Computed values

crystal, case, functional, remark, result
reaction H2* + O* → OH* + H* on Mo/N-terminated β-Mo2N(001), -, harmonic transition-state theory on optB88-vdW//rev-vdW-DF2, the same calculation in rev-vdW-DF2 missed its lab check on barriers, "log10 of the forward rate coefficient in s⁻¹ per surface site at 200 °C, for unit coverages of the reactants 7.0; log10 of the forward rate coefficient in s⁻¹ per surface site at 300 °C, for unit coverages of the reactants 8.0; log10 of the forward rate coefficient in s⁻¹ per surface site at 400 °C, for unit coverages of the reactants 8.7; log₁₀(k_−1/s⁻¹), reverse step, per site with θ = 1 for each reacting adsorbate, T = 300 °C 8.7"
the reaction CCCHCO* → CHCC* + CO* on Si-terminated CoSi2(111), -, harmonic transition-state theory on RPBE//rev-vdW-DF2, -, "log10 of the forward rate coefficient in s⁻¹ at 200 °C 4.3; log10 of the forward rate coefficient in s⁻¹ at 300 °C 6.0; log10 of the forward rate coefficient in s⁻¹ at 400 °C 7.2; log₁₀(k_−1/s⁻¹), reverse step, per site with θ = 1 for each reacting adsorbate, T = 300 °C 2.3"
reaction Cu(acac)2* → Cu(acac)* + acac* on Al-terminated θ-CuAl2(001) precovered with 21.9 Cu per nm², "1.83 nm² cell, acac: acetylacetonate", harmonic transition-state theory on rev-vdW-DF2, "this method missed its lab check on clean surfaces' barriers; the surface itself rearranges; the layer rearranges into a lower form than its reference; an adsorbed state may be short-lived; it may split as it lands; the barrier may be far too high, as the path may not begin at the reactant's lowest pose; counts from the reactant's rearranged layer; the layer is metastable; may be too fast, as any rise to the separated fragments isn't counted", log10 of the forward rate coefficient in s⁻¹ at 200 °C 9.2; log10 of the forward rate coefficient in s⁻¹ at 300 °C 10.0; log10 of the forward rate coefficient in s⁻¹ at 400 °C 10.5
*MoO₂(CH₃)Br + *H → *MoO₂Br + *CH₄ on Mo(111), -, harmonic transition-state theory on rev-vdW-DF2, this method missed its lab check on barriers, "log10 of the forward rate coefficient in s⁻¹ per surface site at 200 °C, for unit coverages of the reactants 3.9; log10 of the forward rate coefficient in s⁻¹ per surface site at 300 °C, for unit coverages of the reactants 5.7; log10 of the forward rate coefficient in s⁻¹ per surface site at 400 °C, for unit coverages of the reactants 6.9; log₁₀(k_−1/s⁻¹), reverse step, per site with θ = 1 for each reacting adsorbate, T = 300 °C 4.8"
"B–O bond cleavage in adsorbed BO, leaving B* and O*, on tetragonal MoSi₂(112) with Si termination", -, harmonic transition-state theory on optB88-vdW//rev-vdW-DF2, "the same calculation in rev-vdW-DF2 missed its lab check on barriers; a lower path, on which other bonds change too, may exist", log10 of the forward rate coefficient in s⁻¹ at 200 °C -5.0; log10 of the forward rate coefficient in s⁻¹ at 300 °C -1.8; log10 of the forward rate coefficient in s⁻¹ at 400 °C 0.4
the reaction CHNH2* → CNH2* + H* on Si-terminated PtSi(011) (axes b < a < c), -, harmonic transition-state theory on RPBE//rev-vdW-DF2, -, log10 of the forward rate coefficient in s⁻¹ at 200 °C -4.1; log10 of the forward rate coefficient in s⁻¹ at 300 °C -1.2; log10 of the forward rate coefficient in s⁻¹ at 400 °C 0.9
reaction HCOOH* → HCO* + OH* on Ru(10-15) precovered with 0.6 cymene per nm², "1.69 nm² cell, cymene: p-cymene", harmonic transition-state theory on rev-vdW-DF2, this method missed its lab check on clean surfaces' barriers; an adsorbed state may be short-lived; the search may have missed a lower arrangement of the layer, log10 of the forward rate coefficient in s⁻¹ at 200 °C 8.0; log10 of the forward rate coefficient in s⁻¹ at 300 °C 9.0; log10 of the forward rate coefficient in s⁻¹ at 400 °C 9.6
Al(CH₃CH(CH₂)CH₃)(acac)* decomposition to Al(CH₃CH(CH₂)CH₃)* + acac* over CoAl(110) (Al/Co-terminated), acac: acetylacetonate, harmonic transition-state theory on RPBE//rev-vdW-DF2, the program warned about an electronic state; the saddle has no imaginary mode on a rigid slab; DFT didn't follow the whole path, log10 of the forward rate coefficient in s⁻¹ at 200 °C 4.6; log10 of the forward rate coefficient in s⁻¹ at 300 °C 6.2; log10 of the forward rate coefficient in s⁻¹ at 400 °C 7.3
dissociation of adsorbed SiI₂OC(CH₃)(CHC(CH₃)(O)) into adsorbed SiIOC(CH₃)(CHC(CH₃)(O)) and an adsorbed I atom on the Co/Si-terminated (100) surface of CoSi, -, harmonic transition-state theory on optB88-vdW//rev-vdW-DF2, "the same calculation in rev-vdW-DF2 missed its lab check on barriers; an adsorbate has partly split; only an estimate, as no saddle converged", log10 of the forward rate coefficient in s⁻¹ at 200 °C 11.2; log10 of the forward rate coefficient in s⁻¹ at 300 °C 11.4; log10 of the forward rate coefficient in s⁻¹ at 400 °C 11.5
reaction Al(N(CH3)2)(Cp)* → Al(N(CH3)2)* + (Cp)* on Al-terminated Al3Ti(110), -, harmonic transition-state theory on rev-vdW-DF2, this method missed its lab check on barriers; the saddle has no imaginary mode on a rigid slab, "log10 of the forward rate coefficient in s⁻¹ at 200 °C 3.5; log10 of the forward rate coefficient in s⁻¹ at 300 °C 5.3; log10 of the forward rate coefficient in s⁻¹ at 400 °C 6.5; log₁₀(k_−1/s⁻¹), reverse step, per site with θ = 1 for each reacting adsorbate, T = 300 °C 11.6"
elementary step CH₂N* + * → HCN* + H* on Cu(111), -, harmonic transition-state theory on rev-vdW-DF2, this method missed its lab check on barriers, "log10 of the forward rate coefficient in s⁻¹ at 200 °C 2.6; log10 of the forward rate coefficient in s⁻¹ at 300 °C 4.6; log10 of the forward rate coefficient in s⁻¹ at 400 °C 6.0; log₁₀(k_−1/s⁻¹), reverse step, per site with θ = 1 for each reacting adsorbate, T = 300 °C 7.5"
the reaction Al(N(CH3)2)Br* → AlBr* + N(CH3)2* on Al-terminated γ-TiAl(110), -, harmonic transition-state theory on RPBE//rev-vdW-DF2, -, "log10 of the forward rate coefficient in s⁻¹ at 200 °C 4.5; log10 of the forward rate coefficient in s⁻¹ at 300 °C 6.0; log10 of the forward rate coefficient in s⁻¹ at 400 °C 7.1; log₁₀(k_−1/s⁻¹), reverse step, per site with θ = 1 for each reacting adsorbate, T = 300 °C 9.3"
the reaction SiF2I* → SiFI* + F* on Si-terminated tetragonal WSi2(112), -, harmonic transition-state theory on RPBE//rev-vdW-DF2, -, "log10 of the forward rate coefficient in s⁻¹ at 200 °C 5.4; log10 of the forward rate coefficient in s⁻¹ at 300 °C 6.5; log10 of the forward rate coefficient in s⁻¹ at 400 °C 7.4; log₁₀(k_−1/s⁻¹), reverse step, per site with θ = 1 for each reacting adsorbate, T = 300 °C 5.6"
reaction Rh(EtCp)(CO)2* + H* → Rh(CO)2* + EtCpH* on Rh(111), EtCpH: 1-ethylcyclopentadiene, harmonic transition-state theory on optB88-vdW//rev-vdW-DF2, "the same calculation in rev-vdW-DF2 missed its lab check on barriers; the path may rise further; only an estimate, as no saddle converged", "log10 of the forward rate coefficient in s⁻¹ per surface site at 200 °C, for unit coverages of the reactants 1.1; log10 of the forward rate coefficient in s⁻¹ per surface site at 300 °C, for unit coverages of the reactants 3.2; log10 of the forward rate coefficient in s⁻¹ per surface site at 400 °C, for unit coverages of the reactants 4.7; log₁₀(k_−1/s⁻¹), reverse step, per site with θ = 1 for each reacting adsorbate, T = 300 °C 4.3"
surface step RuCl(CO)₃(ads) → Ru(CO)₃(ads) + Cl(ads) on CsCl-structured RuSi(110) with mixed Ru/Si termination, -, harmonic transition-state theory on RPBE//rev-vdW-DF2, -, "log10 of the forward rate coefficient in s⁻¹ at 200 °C 9.6; log10 of the forward rate coefficient in s⁻¹ at 300 °C 10.3; log10 of the forward rate coefficient in s⁻¹ at 400 °C 10.8; log₁₀(k_−1/s⁻¹), reverse step, per site with θ = 1 for each reacting adsorbate, T = 300 °C 9.0"
"loss of one H atom from adsorbed Rh(CH₂CHCH₂)₂ to the Al/Rh-terminated RhAl(110) surface, leaving Rh(CH₂CHCH₂)(CH₂CHCH)* and H*", -, harmonic transition-state theory on r2SCAN+rVV10//rev-vdW-DF2, the same calculation in rev-vdW-DF2 missed its lab check on barriers, "log10 of the forward rate coefficient in s⁻¹ at 200 °C 9.3; log10 of the forward rate coefficient in s⁻¹ at 300 °C 10.0; log10 of the forward rate coefficient in s⁻¹ at 400 °C 10.5; log₁₀(k_−1/s⁻¹), reverse step, per site with θ = 1 for each reacting adsorbate, T = 300 °C 4.5"
reaction Sc(MeCp)3* → Sc(cyclo[C(CH2)CHCHCHCH])(MeCp)2* + H* on Al/Sc-terminated Al3Sc(111), -, harmonic transition-state theory on RPBE//rev-vdW-DF2, -, log10 of the forward rate coefficient in s⁻¹ at 200 °C 1.4; log10 of the forward rate coefficient in s⁻¹ at 300 °C 3.5; log10 of the forward rate coefficient in s⁻¹ at 400 °C 5.0; log10 of the reactive sticking coefficient at 300 °C -14.8
the reaction HfCl2* → HfCl* + Cl* on Si-terminated HfSi(210) (axes b < c < a), -, harmonic transition-state theory on optB88-vdW//rev-vdW-DF2, the same calculation in rev-vdW-DF2 missed its lab check on barriers, "log10 of the forward rate coefficient in s⁻¹ at 200 °C -1.1; log10 of the forward rate coefficient in s⁻¹ at 300 °C 1.4; log10 of the forward rate coefficient in s⁻¹ at 400 °C 3.1; log₁₀(k_−1/s⁻¹), reverse step, per site with θ = 1 for each reacting adsorbate, T = 300 °C 9.9"
SiCl₂N(CH₃)₂ dissociation into N(CH₃)₂ and SiCl₂ on the Si-terminated (011) surface of MnP-type RhSi (lattice axes b < a < c), -, harmonic transition-state theory on RPBE//rev-vdW-DF2, -, "log10 of the forward rate coefficient in s⁻¹ at 200 °C 9.4; log10 of the forward rate coefficient in s⁻¹ at 300 °C 10.1; log10 of the forward rate coefficient in s⁻¹ at 400 °C 10.5; log₁₀(k_−1/s⁻¹), reverse step, per site with θ = 1 for each reacting adsorbate, T = 300 °C 7.3"
the reaction cyclo[CH2CHCHCHCHCH]* → C6H6* + H* on Ni(111), -, harmonic transition-state theory on r2SCAN+rVV10//rev-vdW-DF2, the same calculation in rev-vdW-DF2 missed its lab check on barriers, "log10 of the forward rate coefficient in s⁻¹ at 200 °C 9.4; log10 of the forward rate coefficient in s⁻¹ at 300 °C 10.1; log10 of the forward rate coefficient in s⁻¹ at 400 °C 10.5; log₁₀(k_−1/s⁻¹), reverse step, per site with θ = 1 for each reacting adsorbate, T = 300 °C 3.9"
the reaction CH3CH* → CH2CH* + H* on W(110), -, harmonic transition-state theory on r2SCAN+rVV10//rev-vdW-DF2, the same calculation in rev-vdW-DF2 missed its lab check on barriers, "log10 of the forward rate coefficient in s⁻¹ at 200 °C 12.0; log10 of the forward rate coefficient in s⁻¹ at 300 °C 12.2; log10 of the forward rate coefficient in s⁻¹ at 400 °C 12.3; log₁₀(k_−1/s⁻¹), reverse step, per site with θ = 1 for each reacting adsorbate, T = 300 °C 2.9"
the reaction C2H5* → C2H4* + H* on N-terminated ε-TaN(10-11), -, harmonic transition-state theory on rev-vdW-DF2, this method missed its lab check on barriers, "log10 of the forward rate coefficient in s⁻¹ at 200 °C 9.9; log10 of the forward rate coefficient in s⁻¹ at 300 °C 10.5; log10 of the forward rate coefficient in s⁻¹ at 400 °C 10.9; log₁₀(k_−1/s⁻¹), reverse step, per site with θ = 1 for each reacting adsorbate, T = 300 °C 2.8"
"loss of one H atom from adsorbed CH₃CHCHC(CH₃)O to the Al/Ir-terminated IrAl(110) surface, leaving CH₃CCHC(CH₃)O* and H*", -, harmonic transition-state theory on r2SCAN+rVV10//rev-vdW-DF2, the same calculation in rev-vdW-DF2 missed its lab check on barriers, "log10 of the forward rate coefficient in s⁻¹ at 200 °C 6.5; log10 of the forward rate coefficient in s⁻¹ at 300 °C 7.7; log10 of the forward rate coefficient in s⁻¹ at 400 °C 8.5; log₁₀(k_−1/s⁻¹), reverse step, per site with θ = 1 for each reacting adsorbate, T = 300 °C 3.4; log10 of the reactive sticking coefficient at 300 °C 0.0"
the reaction SiCl3N(CH3)2* → SiCl2N(CH3)2* + Cl* on Si-terminated TaSi2(10-12), -, harmonic transition-state theory on RPBE//rev-vdW-DF2, "the reactant is unbound in this method, so this means little", log10 of the forward rate coefficient in s⁻¹ at 200 °C 1.4; log10 of the forward rate coefficient in s⁻¹ at 300 °C 3.2; log10 of the forward rate coefficient in s⁻¹ at 400 °C 4.4
the reaction C2H6* → 2 CH3* on Si/Ti-terminated C54-TiSi2(131) (axes a < b < c), -, harmonic transition-state theory on optB88-vdW//rev-vdW-DF2, the same calculation in rev-vdW-DF2 missed its lab check on barriers, "log10 of the forward rate coefficient in s⁻¹ at 200 °C -10.1; log10 of the forward rate coefficient in s⁻¹ at 300 °C -6.2; log10 of the forward rate coefficient in s⁻¹ at 400 °C -3.5; log₁₀(k_−1/s⁻¹), reverse step, per site with θ = 1 for each reacting adsorbate, T = 300 °C -5.0; log10 of the reactive sticking coefficient at 300 °C -16.1"
Cl transfer to the surface (MoCl₅* → MoCl₄* + Cl*) on the Si-terminated Mo₃Si(110) slab with a preadsorbed I layer of 5.2 atoms nm⁻², supercell area of 1.35 nm², harmonic transition-state theory on optB88-vdW//rev-vdW-DF2, "the same calculation in rev-vdW-DF2 missed its lab check on clean surfaces' barriers; an adsorbed state may be short-lived; may be too fast, as any rise to the separated fragments isn't counted", log10 of the forward rate coefficient in s⁻¹ at 200 °C 8.7; log10 of the forward rate coefficient in s⁻¹ at 300 °C 9.4; log10 of the forward rate coefficient in s⁻¹ at 400 °C 9.9